At the HSE12 level, a nanosheet of vanadium cadmium bromide (V2CdBr6) (C2/m, No. 12) (2 layers) (remark: not the ground state) shows an EA of 3.0 eV. At the r²SCAN level, a sheet of CoSBr (C2/m) (2 layers) shows an EA of 4.9 eV. According to HSE06+D3(BJ), a nanosheet of radium gallium bromide (RaGa2Br6) (R3, No. 146) (4 layers) (remark: doubtful) has an EA of 3.3 eV. At the r²SCAN level, InAl2AsSb2(010) surface (Imm2, No. 44) (12.9 Å film) shows an EA of 4.1 eV. According to SCAN, the (100) surface of RbO4Br (Pnma) (14.1 Å film) has an EA of 3.2 eV. According to optB88-vdW, a nanosheet of NaTaOCl4 (C2/m, No. 12) (1 layer) has an EA of 5.1 eV. At the r²SCAN level, the (110) surface of Mg2CdN2 (I4/mmm) (6.6 Å film) shows an EA of 3.5 eV. According to HSE06, AlB2As3(100) surface (I-4m2, No. 119) (3.5 Å film) has an EA of 3.8 eV. At the LDA level, a film with its surfaces parallel to the (001) planes of gold bismuth oxide (AuBiO2) (about 12 Å thick (on the ordered crystal's own axes)) shows an EA of 3.7 eV. According to PBEsol, a (010) slab of bismuth indium gallium sulfide (BiIn2GaS6) (P21/m, No. 11) (7.6 Å film) has an EA of 4.3 eV. According to PBEsol, the (100) surface of RbLiO (Pnma) (9.7 Å film) has an EA of 1.3 eV. At the EV93 level, CdInAsS(11-20) surface (R3m, No. 160) (8.5 Å film) shows an EA of 3.5 eV. At the r²SCAN level, SrBiO2Br(110) surface (P21/m, No. 11) (10.8 Å film) shows an EA of 2.6 eV. At the r²SCAN level, a (10-10) slab of gallium aluminum antimonide (Ga2AlSb3) (P63mc, No. 186) (11.2 Å film) shows an EA of 4.1 eV. According to PBEsol, KNaMoO2F4(100) surface (P4/nmm, No. 129) (6.0 Å film) has an EA of 4.8 eV. According to WC, GaAlBAs3(010) surface (Cm, No. 8) (5.6 Å film) has an EA of 4.9 eV. Measurements on Sb2Se3 (Pnma) find an electron affinity of 4.15 eV. At the LDA level, a nanosheet of antimonselite (Sb2Se3) (2 layers) shows an EA of 4.4 eV. According to PBEsol, the (11-20) surface of MgPbSSe (P-6m2) (5.9 Å film) has an EA of 4.4 eV. At the LDA level, Cd2ZnS2Te(100) surface (Imm2, No. 44) (8.3 Å film) shows an EA of 4.4 eV. According to r²SCAN, the (010) surface of CsK4H5 (C2/m) (8.1 Å film) has an EA of 0.5 eV. According to LDA, Si2CGe(100) surface (Fmm2, No. 42) (3.5 Å film) has an EA of 4.6 eV. According to MS1, MgPb3S2Se2(10-10) surface (R-3m, No. 166) (5.9 Å film) has an EA of 3.9 eV. At the r²SCAN level, a (100) slab of indium gallium aluminum phosphide (InGa3Al2P6) (C2, No. 5) (11.7 Å film) shows an EA of 4.2 eV. According to HISS, the (010) surface of SiGe (P21/m) (7.8 Å film, hydrogen-capped) has an EA of 3.1 eV. According to PBEsol+SOC, rock salt SrPo(001) surface (16.9 Å film) has an EA of 2.8 eV. At the TASK level, the (010) surface of Pb3SSe2 (P21/m) (6.4 Å film) shows an EA of 3.1 eV. At the PBEsol level, the (100) surface of MgPbSe2 (C2/m) (10.1 Å film) shows an EA of 3.8 eV. At the PBEsol level, a neutral Pb-on-Br antisite defect (next to 3 Pb) in a sheet of calcium lead bromide (CaPb2Br6) (27-atom cell) (remark: doubtful) shows an EA of 4.6 eV. According to r²SCAN, trigonal Li2ZrF6(10-11) surface (12.6 Å film) has an EA of 3.2 eV. According to optB88-vdW, a film with its surfaces parallel to the (101) planes of calcium chloride (CaCl2) (about 14 Å thick, with Br for the outermost Cl) has an EA of 2.5 eV. At the N12-SX level, a (101) slab of gallium telluride (Ga2Te5) (I4/m, No. 87) (15.4 Å film) shows an EA of 3.9 eV. According to r2SCAN+D3(BJ), a sheet of BiIn2SbTe6 (Pm) (2 layers) (remark: doubtful) has an EA of 4.6 eV.